cesium potassium phosphide (Cs2KP) (P6_3/mmc) | r²SCAN+rVV10 | electron density of states mass 0.23 m_e | effective density of conduction states at 300 K 2.8e+18 per cm³ | distance to the next conduction band 1.38 eV | hole mass 2.3 m_e | hole density of states mass 4.4 m_e | effective density of valence states at 300 K 2.3e+20 per cm³
Sn(CH3)2(SCN)2 (Pmmn) | r²SCAN+rVV10 | electron density of states mass 1.8 m_e | effective density of conduction states at 300 K 6.2e+19 per cm³ | distance to the next conduction band 0.00 eV | hole mass 3.9 m_e | hole density of states mass 11 m_e | effective density of valence states at 300 K 8.9e+20 per cm³
zinc iron iridium oxide (ZnFeIrO6) (P-31c) | r²SCAN+U | electron density of states mass 3.5 m_e | effective density of conduction states at 300 K 1.6e+20 per cm³ | distance to the next conduction band of its spin 0.00 eV | hole mass 2.5 m_e | hole density of states mass 4.0 m_e | effective density of valence states at 300 K 2e+20 per cm³
C20H18O2 (P-1) | r²SCAN+rVV10 | electron density of states mass 15 m_e | effective density of conduction states at 300 K 1.5e+21 per cm³ | distance to the next conduction band 0.08 eV | hole mass 9.6 m_e | hole density of states mass 9.1 m_e | effective density of valence states at 300 K 6.9e+20 per cm³